Calculated properties

Within r²SCAN, the neutral V_Ni defect in Ni2W3N [P4132] (pure-element reservoirs, 24-atom supercell) is found to have a defect formation energy of 2.70 eV.

A neutral P vacancy in CaPtP [P213] (24-atom cell, from the pure elements) was studied in HSE (remark: doubtful: it includes the strain energy of another functional's geometry), where its defect formation energy equals 2.99 eV.

The neutral V_Se defect (site 2 of 6) in ScSb3Se6 [P1] (pure-element reservoirs, 30-atom supercell) was studied in SCAN+rVV10 (remark: doubtful: it includes the strain energy of another functional's geometry), where its defect formation energy equals 2.03 eV.

Within r²SCAN, the neutral V_K defect (4-fold site) in TcK3C4N4O2 [P-1] (pure-element reservoirs, 28-atom supercell) is found to have a defect formation energy of 5.03 eV.

Within PET-OMAD-S (machine-learned potential), the neutral V_Ag defect (site 4 of 4) in In3Ag7 [P-1] (In-rich case, periodic cell with 30 atoms) is found to have a defect formation energy of 0.53 eV.

Within PET-OMat-S (machine-learned potential), the neutral V_Pb defect (next to 4 Se and 2 Te) in Pb2Mg2Se3Te [P1] (pure-element reservoirs, 32-atom supercell) is found to have a defect formation energy of 1.69 eV.

The neutral V_Nb defect (next to 8 Nb) in MoNb3 [P4/mmm] (Mo-rich case, periodic cell with 32 atoms) was studied in GGA-PBEsol, where its defect formation energy equals 2.64 eV.

Within HSE06+D3(BJ), the neutral Zr_i defect in Sn2Zr2S7Se [Pm] (pure-element reservoirs, 24-atom supercell) (remark: doubtful: it includes the strain energy of another functional's geometry) is found to have a defect formation energy of -3.41 eV.